## Ca3Au2Sn4 (space group #12)
DFT (r2SCAN) results
field gradient Vzz (Au): 22.7 ×10²¹ V/m²
field gradient's asymmetry (Au): 0.38
quadrupole coupling size (Au): 301 MHz
highest NQR line (Au): 154 MHz